DFT results

compound & space group & method & remark & result \\
\hline
BiNb6S8 & P-3 & r2SCAN & - & states at the Fermi level 0.33 per eV per atom \\
orthorhombic NiZnSi & Pnma & r2SCAN & - & interband ε2 (0.5 eV) 40; interband ε2 (0.75 eV) 63; interband ε2 (1 eV) 47; interband ε2 (1.25 eV) 32; interband ε2 (1.5 eV) 24; interband ε2 (2 eV) 22 \\
rhombohedral FeV$_6$Sb$_3$O$_{24}$ & R3 & r2SCAN+U & - & hole mass (in the ab plane) 15 m_e; hole mass (along c) 6.9 m_e \\
tetragonal MgAg$_2$Au & P4/mmm & r2SCAN & - & interband ε2 (3 eV) 1.8; interband ε2 (5 eV) 3.7 \\
tetragonal Mn$_2$NbAl & P4/mmm & r2SCAN & - & permittivity at 633 nm (ε1) 4.4; permittivity at 633 nm (ε2) 19 \\
Na2Rh2US6 & C2/m & r2SCAN & - & mean electron effective mass 1.40 electron masses \\
Y4Ru2Pd & R-3m & r2SCAN & - & bulk modulus 90 GPa \\
tetragonal CrNi$_{12}$Cu$_3$ & P4/mmm & r2SCAN & - & net magnetic moment 0.38 μB per atom \\
monoclinic Ca$_2$MnZrO$_6$ & P2$_1$/c & r2SCAN+U & - & elastic constant (C46) 4.6 GPa \\
MnCuGa & P63/mmc & r2SCAN & - & interband ε2 (3 eV) 21; interband ε2 (5 eV) 8.1 \\
cubic NbNiCuZn & F$\bar{4}$3m & r2SCAN & - & absorption of a small sphere in water (400 to 700 nm) 12 μm²/μm³; absorption of a small sphere in water (700 to 1350 nm) 4.7 μm²/μm³ \\
C15H13NO2 & P-1 & r2SCAN + SOC & - & valence spin splitting 0.00 meV; valence spin splitting coefficient α 0.00 eV Å; conduction spin splitting 0.00 meV; conduction spin splitting coefficient α 0.00 eV Å \\
orthorhombic CaBiCr$_2$O$_6$ & Pmn2$_1$ & r2SCAN+U & - & calculated band gap 0.00 eV \\
Cs3Rb2KI6 & C2/m & r2SCAN+rVV10 & - & quadrupole coupling size (K) 0.413 MHz; highest NQR line (K) 0.207 MHz \\
EuAg2SnSe4 & I222 & r2SCAN+rVV10 & - & nearest neighbours (Sn–Se) 2.54 Å; nearest neighbours (Ag–Se) 2.59 Å; nearest neighbours (Eu–Se) 3.25 Å \\
orthorhombic GaMo$_3$S$_6$ & Imm2 & r2SCAN shifted to the HSE06 gap & - & refractive index at 589 nm (along a) 3.97; refractive index at 589 nm (along b) 4.06; refractive index at 589 nm (along c) 3.94 \\
Y2Cu3Al5 & Ibam & r2SCAN & - & mean Bader basin volume (Y) 16.2 Å³; mean Bader basin volume (Cu) 24.5 Å³; mean Bader basin volume (Al) 13.9 Å³ \\
rhombohedral FeVF$_6$ & R$\bar{3}$ & r2SCAN+U & - & bulk modulus 30 GPa \\
tetragonal Mn$_2$NiRhN & P4/mmm & r2SCAN & - & mean Bader basin volume (Mn) 9.8 Å³; mean Bader basin volume (Ni) 10.7 Å³; mean Bader basin volume (Rh) 18.8 Å³; mean Bader basin volume (N) 8.6 Å³ \\
YGe2 & Cmmm & r2SCAN & - & elastic constant (C11) 127 GPa; elastic constant (C12) 62.4 GPa; elastic constant (C13) 48.6 GPa; elastic constant (C22) 97.6 GPa; elastic constant (C23) 44.2 GPa; elastic constant (C33) 157 GPa \\
monoclinic Sr$_2$Pd(OH)$_8$ & P2$_1$/c & r2SCAN & - & volume 9.4 Å³ per atom \\
tetragonal Hf$_2$TiRh & P4/mmm & r2SCAN & - & volume 18.3 Å³ per atom \\
Cs2UTe3O12 & R-3m & r2SCAN & - & nearest neighbours (Te–O) 1.94 Å; nearest neighbours (U–O) 2.15 Å; nearest neighbours (Cs–O) 3.25 Å \\
L21 Ru$_2$MnSn & - & r2SCAN & - & interband ε2 (3 eV) 18; interband ε2 (5 eV) 7.5 \\
tetragonal Pd$_5$SbTe & P4/mmm & r2SCAN & - & interband ε2 (3 eV) 10; interband ε2 (5 eV) 5.4 \\
triclinic GaPSe$_3$S & P1 & r2SCAN+rVV10 shifted to the HSE06 gap & - & refractive index at 589 nm (at 26° from c) 2.67; refractive index at 589 nm (at 35° from b) 2.73; refractive index at 589 nm (at 21° from a) 2.76 \\
monoclinic AgCuGa$_2$Te$_2$Se$_2$ & C2 & r2SCAN+rVV10 & - & mean electron effective mass 0.09 electron masses \\
trigonal Ti$_3$CrC$_2$As$_2$ & P3m1 & r2SCAN & - & largest spin moment within a sphere 1.98 μB \\
Cs2NaNiCl6 & P-3m1 & r2SCAN+U+rVV10 & - & quadrupole coupling size (Na) 1.15 MHz; highest NQR line (Na) 0.575 MHz; field gradient Vzz (Ni) -0.07 ×10²¹ V/m²; field gradient's asymmetry (Ni) 0.00; quadrupole coupling size (Ni) 0.257 MHz; highest NQR line (Ni) 0.129 MHz \\
Na2CeInSe4 & P2/m & r2SCAN+rVV10 & - & volume 25.6 Å³ per atom \\
monoclinic Sr$_2$TbPaO$_6$ & P2$_1$/c & r2SCAN & 4f levels left out & energy above hull 0.0 meV/atom; density 7.01 g/cm³ \\
rhombohedral NiGaF$_6$ & R$\bar{3}$ & r2SCAN+U & - & electron mass (in the ab plane) 16 m_e \\